At the HSE06 on r²SCAN geometries level, C substituting for As at the Al core of a 90° Shockley partial in AlAs (F-43m, cubic) (Burgers vector 1/6⟨112⟩, line along ⟨110⟩, glide plane (111), core structure: glide set, with the double-period reconstruction, one defect per 16.1 Å of line) (remark: the same calculation in r2SCAN missed its lab check in Si; includes the potential of a charged line, which depends on the cell) shows a segregation energy to the dislocation with EF at VBM + 0.94 eV, sign chosen so that positive means attraction of 0.96 eV and a segregation energy to the dislocation with EF at VBM + 1.68 eV, sign chosen so that positive means attraction of 0.05 eV.
According to r²SCAN+rVV10, a top Ca atom (originally bonded to 5 O) carrying 2 Cl and 2 py (the surface has 2 H on its O atoms; py = pyridine) on bare CaO(100) surface (1.37 nm² surface cell) (remark: a state may be metastable; crowded by its periodic images) has a QTAIM charge of the Ca atom of 1.55 e, a net Bader charge of all ligands of -1.71 e, an outward shift of the Ca atom of 2.38 Å, a length of the shortest bond between Ca and a surface atom of 2.16 Å and a number of surface atoms still bonded to the Ca atom of 1.